Simulation summary

r²SCAN+U run on LiCo(PO4)F in P-1 finished: computed lowest direct bandgap = 1.59 eV